DFT results

When SnHfO4 (No. 65) (at p = 9 GPa) is calculated with r2SCAN, the d_max from Sn to its first coordination shell is 2.057 Å and the volume change is -3.710 %.
When NbV2C2 (R-3m) is calculated with r2SCAN, the basal-plane resistivity due to electron-phonon scattering at room temperature is 17.64 μΩ cm, the phonon-limited resistivity along the c axis at room temperature is 16.07 μΩ cm, the EPC constant λ is 0.390 and the electron MFP at room temperature is 6.624 nm.